Computed values

GGA-PBEsol run on MoAl5 in P6322 finished: mean density of states in a window of roughly ±0.4 eV centred on E_F = 0.200 states/eV per atom, Hill shear modulus = 99.98 GPa, Hill-averaged Young's modulus = 237.6 GPa, stiffness matrix element C11 = 244.5 GPa, stiffness matrix element C12 = 64.93 GPa, stiffness matrix element C13 = 60.45 GPa